DFT results

RPBE run on Fe2Ni5Ga (space group Fmmm), (110) surface (remark: on (110), O next to Fe and Ga, H to Fe and Ni) finished: dissociative chemisorption energy of H2O with fragments on neighbouring sites at the RPBE level = -0.16 eV
RPBE run on C4Hf8N3(010) (space group C2/m) (remark: on the Hf2CN side of (010), O next to Hf, H to C) finished: dissociative chemisorption energy of H2O with fragments on neighbouring sites at the RPBE level = -1.38 eV
RPBE run on Ca3InO(100) (space group Pm-3m) (remark: on the Ca2O side of (100), O next to Ca, H to Ca and In) finished: dissociative chemisorption energy of H2O with fragments on neighbouring sites at the RPBE level = -1.94 eV
RPBE run on CuAu-type NiPt(101) (remark: on (101), next to Ni and Pt) finished: dissociative chemisorption energy of H2O with fragments on neighbouring sites at the RPBE level = 0.30 eV
RPBE run on GaRe2Ti3(001) (space group P4/mmm) (remark: on the Ti side of (001), nearest to Re and Ti) finished: dissociative chemisorption energy of H2O with fragments on neighbouring sites at the RPBE level = -2.03 eV
RPBE run on Mo2O12Y5(11-2) (space group C2/m) (remark: on (11−2), O next to Y, H to O) finished: dissociative chemisorption energy of H2O with fragments on neighbouring sites at the RPBE level = -0.79 eV
RPBE run on AlNi15Zn4(115) (space group P4/mmm) (remark: on (115), O next to Al and Ni, H to Ni) finished: dissociative chemisorption energy of H2O with fragments on neighbouring sites at the RPBE level = -0.86 eV
RPBE run on HfRu2Zr(110) (space group Fm-3m) (remark: on (110), next to Hf, Ru and Zr) finished: dissociative chemisorption energy of H2O with fragments on neighbouring sites at the RPBE level = -2.44 eV